Task: estimate the r2SCAN meta-GGA result for CuAl3PN5 (C2221).
Answer: D_calc 4.07 g/cm³, signed distance to the hull of all other phases (positive above) 24 meV per atom and E_coh per atom 5.31 eV/atom

Task: estimate the r2SCAN meta-GGA result for Ni6IrZn3Al2 (P1).
Answer: D_calc 9.33 g/cm³, signed distance to the hull of all other phases (positive above) 62 meV per atom, E_coh per atom 4.27 eV/atom and total density of states (TDOS) at E_F 0.42 per eV per atom